Calculations on off-center Cl on Al's site in Al6Re (Cmcm) (the 8e Al site) with PBEsol + defect scattering theory (remark: not checked against measurements; only the initial slope, as a whole at.% may add far less) yield a direction-averaged residual resistivity per atomic percent in the dilute limit of 68.7 μΩ cm per at.%.

Calculations on an O atom (bonded to 1 Ga and 2 Zn; 2.87 Å from the defect) at an O vacancy (charge +2; the missing O was bonded to 2 In and 2 Zn; nearest metals In at 1.8 Å, Zn at 2.0 Å, Zn at 2.3 Å, In at 3.0 Å and Ga at 3.3 Å) in amorphous 2:3:1 indium-gallium-zinc oxide with r2SCAN (remark: not checked against measurements; a learned potential made the glass; without the cell's charged background, about 0.2 eV higher per unit of positive charge; with the core hole its sign may differ) yield an O 1s binding energy shift in the initial-state approximation, relative to the O mean in the pristine film of -0.04 eV and an O 1s BE shift (initial state only, same atom, defective minus pristine) of 0.02 eV.

With HSE06, we obtain for interstitial Au in cubic Sc2O3 (Ia-3) (with the pure elements as reservoirs) (remark: a lower state may be missing; an unsure finite-size correction; not checked against measurements) a formation energy at the VBM for charge state +5 of -0.65 eV.

With r2SCAN+rVV10, we obtain for B2H6 adsorbed on bare wurtzite ZnO(10-10) (coverage 0.75 per nm², intact) (remark: at best metastable, as a reacted form is lower in r2SCAN+rVV10) a shortest H(adsorbate)-Zn(surface) bond length of 1.99 angstrom and a largest change in boron-hydrogen bond length on adsorption of 0.020 angstrom.

Calculations on the Cl(S)-Ta(W) complex in tungstenite (tungsten disulphide) (P6₃/mmc) (2H polytype, at the measured lattice, charge 0, atom: Ta with 5 S at 2.42 to 2.43 Å and 1 Cl at 2.50 Å, part of the defect) with r2SCAN ΔSCF (remark: such values missed their lab check, which had only other elements; the frozen core may make Ta's shifts 10 to 20% too large) yield a Ta 4f BE shift referenced to the tantalum-on-tungsten defect with charge -1 of 0.72 eV, a Ta 4f initial-state CLS vs. Ta_W (q = -1) of 0.75 eV and a core-hole screening contribution to the Ta 4f binding-energy shift with respect to substitutional Ta_W with charge -1 of -0.03 eV.

With r2SCAN, we obtain for beryllia (BeO) (P6₃mc) (hexagonal wurtzite) a QTAIM atomic charge of Be surrounded by 4 O of 1.73 e and a QTAIM atomic charge of O surrounded by 4 Be of -1.73 e.

Calculations on aqueous Ge-O scission with H₃PO₄ as the etching species (Ge(OGeH₃)₂(OH)-OGeH₃ cluster for GeO₂) (3 extra explicit H2O, [etchant] = 1 M, associative pathway) with ωB97M-V/SMD//B3LYP-D4 (remark: this method missed its lab check) yield a gas-phase electronic contribution to ΔG‡ at 25 °C of -58.9 kJ/mol, an implicit solvation contribution to the free energy barrier at 25 °C of 18.3 kJ/mol, a ZPE correction to the activation free energy at 25 °C of 10.0 kJ/mol, a thermal enthalpy contribution to the Gibbs free energy of activation at 25 °C of -9.4 kJ/mol and a −TΔS contribution to ΔG‡ at 25 °C of 80.4 kJ/mol.

Calculations on an O atom (bonded to 2 In and 2 Ga; 3.22 Å from the defect) at interstitial H (charge -1; as a hydroxyl; nearest metals Ga at 2.4 Å, In at 2.7 Å, In at 2.8 Å, Ga at 3.0 Å and Ga at 3.1 Å) in amorphous In-Ga oxide (In:Ga = 1:1) with HSE06 on r2SCAN geometries (remark: such values missed their lab check; a learned potential made the glass; it may ionize in a larger cell; metals trap two of the electrons, and in HSE06 such forms are almost never as stable as charge +1) yield a ¹⁷O C_Q of 2.56 MHz.

Calculations on MoO₂(CH₃)Br + Al(CH₃)₃ → MoO₂(CH₃)₂ + Al(CH₃)₂Br (gas-phase ligand exchange) with ωB97X-D3(BJ) yield an entropy change of the reaction at 298 K and 1 bar of 2.0 J/(mol K) and a zero-point energy correction to the reaction enthalpy of 0.6 kJ/mol.

With r2SCAN on r2SCAN+rVV10 geometries, we obtain for a polar o-phase (Pca21) HfO₂ (010) film with 6 layers of metal ions and vacuum on both sides (polar along c, each face carrying 1 × 2 F in place of 1 O per 26 Å²) (remark: not checked against measurements; the bare film is only metastable) a reaction energy ΔEr of the pristine film with HF, releasing H₂O, per O replaced by 2 F (negative if favourable) of -2.723 eV.

Calculations on Ge on Al's site next to Y on Al's site in alpha-Al2O3 (R-3c) (charge 0, spin 1/2, about C3 symmetry, nucleus: Al with 6 O at 1.84 to 1.99 Å, 3.49 Å from the atom with the most spin, mean of 3 alike) with r2SCAN on HSE06 geometries (remark: this charge is never the stable one) yield a ²⁷Al quadrupolar coupling constant of -3.18 MHz and a net unpaired spin inside the atomic Voronoi polyhedron of 0.002 electrons.

Calculations on the reactant complex of the gas-phase protolysis Al(CH3CH(CH3)O)(CH3)2 + CH3C(O)OH → Al(CH3C(O)O)(CH3)2 + CH3CH(CH3)OH (spin multiplicity 1) with ωB97X-D3(BJ) yield a H-O internuclear distance for the bond formed in going from reactants to products of 2.50 angstrom and a Mayer bond order of the H–O bond formed in the reaction of 0.00.